Pd-Ni-Sn compound Pd9NiSn2 (P4/mmm), Pb_Sn, 1 in every 4 substituted
functional: DFT (PBEsol)
remark: doubtful
maximum site-projected spin moment: 0.602 μ_B

V2Sn2S5Se3 (Cm)
functional: HSE06+D3(BJ)
remark: doubtful: the cells may be in different spin or electronic states, so their differences needn't come from the stated change
maximum site-projected spin moment: 1.700 μ_B

RbRuF6 (R-3m), (11-20) surface, 11.7 Å film
functional: DFT (PBEsol)
maximum site-projected spin moment: 1.721 μ_B

CrTiLiNaSe4 (P2/m)
functional: hybrid DFT (HSE06)
maximum site-projected spin moment: 3.183 μ_B

BaInVF6 (P3m1)
functional: DFT (PBEsol)
maximum site-projected spin moment: 1.586 μ_B

strontium lanthanum nickel oxide SrLaNiO4 (I4mm)
functional: HSE12
maximum site-projected spin moment: 1.262 μ_B

americium oxide AmO2 (Fm-3m)
functional: hybrid DFT (HSE06)
maximum site-projected spin moment: 4.929 μ_B

LiH2AsOF6 (Imma), neutral F vacancy (site 1 of 2), 44-atom cell
functional: DFT (PBEsol)
remark: doubtful: differences from other cells or methods may come from unequal k-meshes, smearings or other settings
maximum site-projected spin moment: 0.171 μ_B

Cu2WO5 (C2/m)
functional: DFT (r2SCAN)
maximum site-projected spin moment: 0.687 μ_B

CuCd2P2O8 (P-1)
functional: rVV10+U+SOC
maximum site-projected spin moment: 0.721 μ_B
largest single-atom μ_orb (magnitude): 0.098 μ_B

Tl2InTiCl6 (R-3), Pt substituting for Ti, 1 in 4
functional: PBEsol+U
maximum site-projected spin moment: 0.727 μ_B

Mn2InTaO6 (R3)
functional: DFT (r2SCAN)
maximum site-projected spin moment: 4.309 μ_B

Ni-Cu-Al compound NiCu3Al2 (P3m1), Si_Al (site 3 of 4), doped with 25% silicon
functional: PBEsol+SOC
maximum site-projected spin moment: 0.279 μ_B
largest single-atom μ_orb (magnitude): 0.037 μ_B

strontium vanadium oxide Sr3V2O8 (R-3m), Rh_Sr (10-fold site), 1 in every 6 substituted
functional: r2SCAN+D3(BJ)
remark: doubtful: differences from other cells or methods may come from unequal k-meshes, smearings or other settings
maximum site-projected spin moment: 2.204 μ_B

Zr6S3Se8Cl, freestanding sheet, mid pair
functional: DFT (PBEsol)
maximum site-projected spin moment: 0.000 μ_B

neodymium oxide NdO2 (C2/m), (010) face, thickness t = 4.0 Å
functional: HISS
maximum site-projected spin moment: 2.837 μ_B

monoclinic CaGe2O5, Re_Ca, doped with 25% rhenium
functional: DD-RSH-CAM
remark: doubtful: the result may have an error that comes from the set-up or the analysis
maximum site-projected spin moment: 1.822 μ_B

MgMn2P2O8F2 (P-1)
functional: DFT (PBEsol)
maximum site-projected spin moment: 3.329 μ_B

tungsten chromium platinum nitride WCr2PtN (P4/mmm)
functional: hybrid DFT (HSE06)
maximum site-projected spin moment: 2.338 μ_B

K2RuF6 (P-3m1)
functional: DFT (r2SCAN)
maximum site-projected spin moment: 1.319 μ_B

potassium manganese mercury chloride K2MnHgCl6 (P-1), (110) face, thickness t = 7.2 Å
functional: r2SCAN+rVV10
remark: not the ground state
maximum site-projected spin moment: 4.406 μ_B

Ti-Co-Rh compound TiCoRh (P2/c)
functional: DFT (PBEsol)
remark: doubtful
maximum site-projected spin moment: 0.230 μ_B

murdochite-type MnMg6O8
functional: DFT (r2SCAN)
maximum site-projected spin moment: 2.676 μ_B

strontium silver chromium telluride SrAgCrTe3 (P21/m), (010) face, thickness t = 4.2 Å
functional: hybrid DFT (HSE06)
maximum site-projected spin moment: 3.591 μ_B